First-principles data

[r²SCAN+rVV10] planar-constrained hexagonal h-AlN with 8.33% of the cations replaced by Mg and 8.33% by Si, clamped to the wurtzite phase's (0001) plane at -3% biaxial strain, one quasi-random Al40Mg4Si4N48 cell: effective coordination number of N = 3.2, mean bond length of N = 1.762 Å
[r²SCAN+rVV10] rock-salt GaN co-doped with 12.5 at.% Mg and 12.5 at.% Ge (cation basis), stress-free, one quasi-random Ga36Mg6Ge6N48 cell: effective coordination number of N = 5.9, mean bond length of N = 2.101 Å
[r²SCAN+rVV10] Li+Si co-substituted AlN in the zinc blende structure (cation site fractions: Li 4.17%, Si 8.33%), stress-free, one quasi-random Al42Si4Li2N48 cell: effective coordination number of N = 3.9, mean bond length of N = 1.874 Å
[r²SCAN+rVV10] B+Y co-substituted AlN in the zinc blende structure (cation site fractions: B 4.17%, Y 4.17%), stress-free, one quasi-random Al44B2Y2N48 cell: effective coordination number of N = 3.8, mean bond length of N = 1.880 Å
[r²SCAN+rVV10] planar-constrained hexagonal h-AlN with 16.7% of the cations replaced by Zn and 16.7% by Hf, clamped to the wurtzite phase's (0001) plane at -2% biaxial strain, one quasi-random Al32Zn8Hf8N48 cell: effective coordination number of N = 3.2, mean bond length of N = 1.836 Å
[r²SCAN+rVV10] planar-constrained hexagonal h-GaN with 12.5% of the cations replaced by Sr and 12.5% by Hf, stress-free, one quasi-random Ga36Sr6Hf6N48 cell: effective coordination number of N = 3.3, mean bond length of N = 1.994 Å
[r²SCAN+rVV10] planar-constrained hexagonal h-GaN with 25% of the cations replaced by Zn and 8.33% by Mo, stress-free, one quasi-random Ga32Zn12Mo4N48 cell: effective coordination number of N = 3.6, mean bond length of N = 1.954 Å
[r²SCAN+rVV10] planar-constrained hexagonal h-GaN with 25% of the cations replaced by Be and 25% by Hf, stress-free, one quasi-random Ga24Be12Hf12N48 cell: effective coordination number of N = 3.3, mean bond length of N = 1.906 Å